Q: What does rev-vdW-DF2 give for Co_6 on hydroxylated m-HfO₂(-111) (2.3 terminal and 2.3 bridging OH groups per nm²) (most stable cluster geometry obtained, surface reaction not included) (remark: the same calculation in r2SCAN+rVV10 missed its lab check; rests on an intact structure that is metastable against reacting with the surface)?
A: The cluster binding energy per atom vs. separated adatoms on the surface (positive = bound) is 0.90 eV, the E_(N−1) + E1 − EN (adsorbed clusters and isolated adatom) is 1.18 eV, the formation energy per atom relative to the bulk metal is 1.86 eV, the per-atom atomization energy of the supported cluster, to free atoms and the bare surface is 3.31 eV, the splitting energy into 4-atom + 2-atom adsorbed clusters is 1.81 eV and the splitting energy into 3-atom + 3-atom adsorbed clusters is 1.61 eV.